Relaxed structures from a DFT study of the gas-phase abstraction IrH(CO)4 + O → Ir(CO)4 + OH

They can include metastable forms and fragments. Learned potentials proposed many of the starting structures.

The products' complex (4 C, 1 H, 1 Ir and 5 O atoms, triplet), relaxed in ωB97X-D3(BJ):
11
pbc="F F F"
Ir 0.409 -0.225 -0.273
C -1.094 -1.361 -0.728
O -1.969 -2.037 -1.003
C 0.373 0.685 -1.984
O 0.34 1.228 -2.986
C 1.146 -1.52 0.967
O 1.569 -2.278 1.707
C 1.258 1.269 0.621
O 1.77 2.145 1.143
H -1.526 0.841 1.019
O -2.274 1.254 1.517

The reactants' complex (4 C, 1 H, 1 Ir and 5 O atoms, triplet), relaxed in ωB97X-D3(BJ):
11
pbc="F F F"
Ir 0.057 -0.13 0.149
C -1.663 -0.996 -0.234
O -2.638 -1.549 -0.42
C 0.346 0.536 -1.702
O 0.496 0.929 -2.754
C 1.453 -1.484 0.226
O 2.256 -2.285 0.31
C 0.694 1.504 1.033
O 1.096 2.411 1.587
H -0.29 -0.572 1.667
O -1.808 1.635 0.138
